{"formula": "1L-HfSSe/1L-WSTe", "xc": "r2SCAN+rVV10 with HSE06 band edges", "remark": "unreliable, as it has next to no gap; this method failed a lab check: barrier for holes", "valence band discontinuity ΔEv (positive if higher in WSTe) [eV]": 1.250}
{"formula": "LiAlGe (110)/Cu2O (110) interface", "xc": "r2SCAN+rVV10 with HSE06 band edges", "valence band discontinuity ΔEv (positive if higher in LiAlGe) [eV]": 0.98, "conduction band discontinuity ΔEc (positive if higher in LiAlGe) [eV]": -0.65}
{"formula": "Ba2MgWO6 (111)/La2Pd2O5 (110) interface", "xc": "r2SCAN+rVV10 with HSE06 band edges", "valence band discontinuity ΔEv (positive if higher in Ba2MgWO6) [eV]": -0.49, "conduction band discontinuity ΔEc (positive if higher in Ba2MgWO6) [eV]": 0.94}
{"formula": "Pr (0001)/Zn2V2O7 (021) Schottky contact", "xc": "r2SCAN+rVV10 with HSE06 band edges", "remark": "this method failed a lab check: a barrier's change between two metals on one substrate; 4f levels left out", "Schottky barrier height for electrons [eV]": 0.32, "Schottky barrier height for holes [eV]": 3.13}
{"formula": "interface between Sb (0001) and BaO (001)", "xc": "r2SCAN+rVV10 with HSE06 band edges", "Schottky barrier height for electrons [eV]": 2.19}
{"formula": "film of CoPt (100) on ZrSiS (001)", "xc": "r2SCAN+rVV10", "W_sep [J m⁻²]": 2.01, "shortest film–substrate distance [Å]": 2.29, "contact potential difference Φ(CoPt) − Φ(ZrSiS) [eV]": 0.02}
{"formula": "La2O2Se (01-11)/MgCN2 (01-12) interface", "xc": "r2SCAN+rVV10 with HSE06 band edges", "valence band discontinuity ΔEv (positive if higher in La2O2Se) [eV]": 0.94, "conduction band discontinuity ΔEc (positive if higher in La2O2Se) [eV]": -0.83}
{"formula": "Ni(001) on Pb-ended PbTiO3(100) (tetragonal perovskite structure)", "xc": "r2SCAN+rVV10", "vertical distance across the interface [Å]": 2.12}
{"formula": "film of Cu6Sn5 (100) on SiO2 (100) (I-42d)", "xc": "r2SCAN+rVV10", "shortest film–substrate distance [Å]": 2.00}
{"formula": "film of MgSiN2 (010) on Rh2O3 (100)", "xc": "r2SCAN+rVV10", "W_sep [J m⁻²]": 3.64, "shortest film–substrate distance [Å]": 1.77, "interface dipole potential [eV]": -0.19}
{"formula": "1L-MoSi2N4 on a RuAl (110) electrode", "xc": "r2SCAN+rVV10", "unrelaxed work of separation W_sep [J m⁻²]": 0.415, "out-of-plane spacing between the 2D layer and the electrode [Å]": 3.32, "WF of the contact [eV]": 4.880, "ΔE_vac on adding the sheet [eV]": -0.761}
{"formula": "InAlP (In content 56.25%)/Ge heterojunction on Ge(110)", "xc": "HSE06+SOC", "valence band discontinuity ΔEv (positive if higher in In0.5625Al0.4375P) [eV]": -1.249, "calculated bandgap of In0.5625Al0.4375P [eV]": 2.101, "calculated bandgap of Ge [eV]": 0.716}
{"formula": "Co2Si contact to Si (001), with As segregation", "xc": "r2SCAN with HSE06 band edges", "remark": "this method failed its lab check", "Schottky barrier height for electrons [eV]": 0.50, "Schottky barrier height for holes [eV]": 0.62}
{"formula": "LaCu2 contact to GaN (10-10)", "xc": "r2SCAN with HSE06 band edges", "remark": "this method failed its lab check", "Schottky barrier height for electrons [eV]": 1.01, "Schottky barrier height for holes [eV]": 2.14}
{"formula": "interface between Ru (0001) and SrMoO4 (001)", "xc": "r2SCAN+rVV10", "remark": "this method failed a lab check: a work of adhesion's change between two substrates", "W_sep [J m⁻²]": 1.00, "W_adh (upper limit 2 × metal surface energy) [J m⁻²]": 1.00, "contact angle [°]": 134}
{"formula": "interface between Ir (111) and SrMoO4 (112)", "xc": "r2SCAN+rVV10", "vertical distance across the interface [Å]": 1.92}
{"formula": "P4/nmm ZrS(001) on P63/mmc AuSn(0001)", "xc": "r2SCAN+rVV10", "shortest film–substrate distance [Å]": 2.79}
{"formula": "interface between a-Sc0.7Si0.3O1.65 and 4H-SiC", "xc": "r2SCAN with hybrid band edges", "remark": "a learned potential made the glass", "valence band discontinuity ΔEv (positive if higher in 4H-SiC) [eV]": 2.394}
{"formula": "largely disordered Ba3Ta/a-ZrO2 interface, with 4.5 O/nm² at the interface", "xc": "r2SCAN meta-GGA", "remark": "a learned potential made the glass", "vacuum work function of the electrode cleaved from the insulator [eV]": 2.540}
{"formula": "Ir4Si5 (001)/MnF2 (101) Schottky contact", "xc": "r2SCAN+rVV10 with HSE06 band edges", "remark": "this method failed a lab check: a barrier's change between two metals on one substrate", "Schottky barrier height for electrons [eV]": 2.21, "Schottky barrier height for holes [eV]": 2.61}
{"formula": "P21/m MoTe2(001) on Fm-3m Ca(110)", "xc": "r2SCAN+rVV10", "W_sep [J m⁻²]": 1.21, "shortest film–substrate distance [Å]": 2.99, "contact potential difference Φ(MoTe2) − Φ(Ca) [eV]": 1.72}
{"formula": "interface between a-Ta0.6Y0.4O2.1 and GaN", "xc": "dielectric-dependent PBE0", "remark": "a learned potential made the glass", "calculated band gap of the dielectric [eV]": 5.758}
{"formula": "Ge/MgSSe (Se content 12.5%) heterojunction on Ge(110)", "xc": "HSE06+SOC", "valence band discontinuity ΔEv (positive if higher in Ge) [eV]": 3.046, "calculated bandgap of Ge [eV]": 0.716, "calculated bandgap of MgS0.875Se0.125 [eV]": 4.235}
{"formula": "Sb3Sc/a-HfSiO4 interface", "xc": "r2SCAN meta-GGA", "remark": "a learned potential made the glass", "vacuum work function of the electrode cleaved from the insulator [eV]": 3.535, "unrelaxed work of separation [J m⁻²]": 0.988}
{"formula": "substitutional Se on the Ge/Si site at the NiSi0.5Ge0.5(010)/Si0.5Ge0.5(001) interface", "case": "1.62×10¹⁴ per cm²", "xc": "r2SCAN meta-GGA", "remark": "a nearly equal site gives another shift; an idealized interface; this method failed its lab check", "n-type SBH [eV]": 0.52, "p-type SBH [eV]": 0.08}
{"formula": "CaZrO3/NaTa0.75Nb0.25O3 heterojunction on BaTiO3(001)", "xc": "a dielectric-dependent hybrid+SOC", "valence band discontinuity ΔEv (positive if higher in CaZrO3) [eV]": -0.377, "calculated bandgap of CaZrO3 [eV]": 6.174, "calculated bandgap of NaTa0.75Nb0.25O3 [eV]": 3.656}
{"formula": "Fd-3m La2Hf2O7(110) on F-43m SiC(110)", "xc": "r2SCAN+rVV10", "W_sep [J m⁻²]": 1.41, "shortest film–substrate distance [Å]": 1.67, "interface dipole potential [eV]": -1.43}
{"formula": "Co2Si (101)/La2Si2O7 (001) Schottky contact", "xc": "r2SCAN+rVV10 with HSE06 band edges", "remark": "this method failed a lab check: a barrier's change between two metals on one substrate", "Schottky barrier height for electrons [eV]": 2.82, "Schottky barrier height for holes [eV]": 4.13}
{"formula": "substitutional C on the Ge site at the GaAs/Ge(001) interface", "case": "1.55×10¹⁴ per cm²", "xc": "HSE06 hybrid DFT", "E(impurity at interface) − E(impurity in bulk Ge) [eV]": -0.34, "band offset shift (GaAs − Ge) [eV]": 0.07}
{"formula": "LaN (100)/Ga2AsP (100) [zincblende (110)] interface", "xc": "r2SCAN+rVV10 with HSE06 band edges", "valence band discontinuity ΔEv (positive if higher in LaN) [eV]": -0.48, "conduction band discontinuity ΔEc (positive if higher in LaN) [eV]": -1.59}
{"formula": "crystalline Ir3Hf on amorphous HfO2 with 7 O/nm² between them", "xc": "r2SCAN with HSE06 band edges", "remark": "a learned potential made the glass; doubtful", "Schottky barrier height for holes [eV]": 2.732}
{"formula": "K2SnCl6 (111)/TaVO5 (010) interface", "xc": "r2SCAN+rVV10 with HSE06 band edges", "valence band discontinuity ΔEv (positive if higher in K2SnCl6) [eV]": 0.57, "conduction band discontinuity ΔEc (positive if higher in K2SnCl6) [eV]": 0.77}